Simulation summary

1. SiC (carborundum) (space group P6₃mc, #186), substitutional Sn on the Si site at a pure-edge threading dislocation (b = a), 4H polytype, Burgers vector 1/3⟨11-20⟩, line along [0001], glide plane (1-100), lowest core structure found, one defect per 10.1 Å of line: r2SCAN shortest interatomic distance to Sn at the core in charge state 0 2.13 Å, Löwdin charge on Sn at the dislocation core in charge state 0 0.90 e, core-centre distance of the minimum-energy site, charge 0 0.8 Å, percentage excess in Voronoi volume, in the pristine core, at its preferred site in charge state 0 36.3 %